First-principles data

Crystal	Case	Method	Remark	¹¹⁵In C_Q [MHz]	Electric-field-gradient (EFG) asymmetry η
amorphous InGaZnO4	In atom (with a share of the trapped electrons; neighbours O at 2.16, 2.16, 2.21 and 2.29 Å; nearest metal Zn at 2.79 Å; 1.71 Å from the defect) at an O vacancy (charge 0; the missing O was bonded to 1 In and 3 Zn; nearest metals Zn at 1.6 Å, In at 1.7 Å, Zn at 1.8 Å, Zn at 2.8 Å and Zn at 3.3 Å)	HSE06 on r²SCAN geometries	such values missed their lab check, which had only other elements; a learned potential made the glass; includes a lasting rearrangement of the glass	-156	0.62